Q: What does LDA give for AuI2Na3 (#139)?
A: The incompressibility is 22 GPa.

Task: estimate the r²SCAN result for C5Ge2Sn (#160).
Answer: average DOS within approximately ±0.2 eV of the Fermi level 0.071 states/eV per atom

Task: estimate the PBEsol result for BiLiRuZr (#216).
Answer: orientationally averaged effective hole mass (harmonic average) 0.637 m_0, isotropic shear modulus μ (Hill approximation) 57.73 GPa, VRH-averaged elastic modulus E 151.1 GPa, c11 188.5 GPa and c12 103.2 GPa

Q: What does SevenNet-l3i5 (machine-learned potential) give for Co8B3C (P422)?
A: The softest optical mode frequency at q = 0 (negative if unstable) is -349.1 cm^-1.